| Compound | Space group | System | Functional | Result |
|---|---|---|---|---|
| Th$_4$Ru$_7$As$_6$ | Im-3m | gap: HSE06, wavelength: 365, period: 100, width: 30, height: 150 | Meep, on PBEsol | polarization extinction ratio (PER) of the wire grid at 365 nm 38.4 dB; transmittance of the wire-grid polariser at a wavelength of 365 nm 63 % |
| SbSiSe$_3$ | P2$_1$/c | - | Meep, on r2SCAN with the gap of HSE06 | polarization extinction ratio (PER) of the wire grid at 365 nm 40.2 dB; transmittance of the wire-grid polariser at a wavelength of 365 nm 57 % |
| Cu$_3$AuO$_2$ | R-3m | temperature: 300 | r2SCAN+U | κ$_{ph}$ ∥ c (300 K, BTE, r2SCAN with Hubbard U) 2.02 W/(m·K) |
| delafossite copper indium oxide | R-3m | temperature: 300 | r2SCAN+U | lattice thermal conductivity along the most conductive direction at 300 K (BTE, r2SCAN+U) 38.16 W/(m·K); κ$_l$,avg (300 K, isotopically pure, BTE, r²SCAN+U) 31.08 W/(m·K); Γ$_{4ph}$/Γ$_{total}$ of heat-carrying phonons at 300 K (r2SCAN+U, BTE) 12.0 %; r2SCAN+U BTE phonon MFP at 50% thermal conductivity accumulation at 300 K 173.8 nm; r2SCAN+U phonon thermal conductivity in the a direction at 300 K from Boltzmann transport theory 26.44 W/(m·K); κ$_{lat}$,b (300 K, BTE, r²SCAN+U) 26.44 W/(m·K) |